{"compound": "PdAu₂Zn₆", "space_group": "C2/m", "system": "(001) surface, film thickness 7.8 Å", "method": "mBEEF", "remark": "doubtful: it includes the strain energy of another functional's geometry", "surface energy [J/m2]": 0.97}